DFT results

Task: estimate the DFT (r2SCAN) result for Be6TeO5 (space group P31m) (remark: doubtful: the cell and its end members may not have kept one structure).
Answer: excess enthalpy over a mechanical mixture of P63mc BeO and P63mc BeTe 435.5 meV atom⁻¹